Computed values

We ran r²SCAN on the (100) surface of AgZnAsO4 (I-4) (7.5 Å thick film) and found that its surface formation energy is 0.7 J/m^2.
When the (110) surface of MgSc3Ni2 (P4/mmm) (8.9 Å thick film) is calculated with PBEsol, the surface formation energy is 1.3 J/m^2.
We ran LDA on the (101) surface of L10 VPt (15.4 Å thick film) (remark: doubtful: it includes the strain energy of another functional's geometry) and found that its surface formation energy is 2.8 J/m^2.
We ran SevenNet-0 (machine-learned potential) on the (11-20) surface of ScAgSn (P-6m2) (4.7 Å film) and found that its surface formation energy is 0.9 J/m^2.
When the (110) surface of IrNiCu2 (P4mm) (5.5 Å thick film) is calculated with HSE06 (remark: doubtful: it includes the strain energy of another functional's geometry), the surface formation energy is 2.1 J/m^2.
When the (10-10) surface of Ba2Ca7 (P-31m) (11.9 Å thick film) is calculated with r²SCAN, the surface formation energy is 0.5 J/m^2.
When the (11-20) surface of La2BiS (R-3m) (10.9 Å thick film) is calculated with SOGGA (remark: doubtful: it includes the strain energy of another functional's geometry), the surface formation energy is 0.9 J/m^2.
When the (001) surface of K2IrCl2Br4 (C2/m) (5.8 Å thick film) is calculated with HSE06 (remark: doubtful: it includes the strain energy of another functional's geometry), the surface formation energy is 0.1 J/m^2.
We ran MACE-MPA-0+D3(BJ) (machine-learned potential) on the (100) surface of BaSbO2Cl (Cmcm) (5.8 Å thick film) and found that its surface formation energy is 0.9 J/m^2.
We ran r²SCAN on the (110) surface of calcium squarate (I4_1/amd) (7.3 Å thick film) and found that its surface formation energy is 0.4 J/m^2.
When the (111) surface of RhNi3 (Pm-3m) (6.2 Å thick film) is calculated with PBEsol, the surface formation energy is 2.2 J/m^2.
When the (110) surface of wolframite-type MgMoO4 (P2/c) (10.9 Å film) is calculated with HSE06, the surface formation energy is 0.6 J/m^2.